Simulation summary

compound & system & method & remark & Morse-corrected vibrational frequency [1/cm] \\
\hline
alpha-cristobalite SiO2 (101) surface carrying 4.9 × 10¹⁴ single silanols/cm² & band of the O-H stretch of weakly hydrogen-bonded OH bonded to Mo and Si (one mode per cell) at the reacting site after the step O-MoOCl3* + H → O-MoOCl2* + HCl (earlier: MoOCl4 binds at O-H and loses Cl as HCl), computational cell 1.6 nm² in area & r²SCAN+rVV10 & such values missed their lab check in r2SCAN+rVV10; the product may have lower forms; rough for a hydrogen-bonded group & 3390 \\
hydroxylated α-Al2O3(0001) (15.3 bridging OH/nm²) & band of the O-H stretch of weakly hydrogen-bonded OH bonded to two Al (one mode per cell) at the reacting site after the step O-MoCl4* + H2O → O-MoCl3(OH)* + HCl (earlier: MoCl5 binds at O-H and loses Cl as HCl), computational cell 1.4 nm² in area & r²SCAN+rVV10 & such values missed their lab check in r2SCAN+rVV10; the product may have lower forms; rough for a hydrogen-bonded group & 3601 \\